Crystal  Case  Method  Remark  Smallest Ti-O separation for Ti atoms having 6 neighbors [Å]  Longest Ti–O contact around Ti in 6-fold coordination [Å]  Smallest Ti-I separation for Ti atoms having 6 neighbors [Å]  Longest Ti–I contact around Ti in 6-fold coordination [Å]
NbOI2-type TiOI2 monolayer  saddle point of whole-cell coherent switching, frozen lattice  r2SCAN+rVV10  not checked against measurements  1.70  2.10  2.79  2.81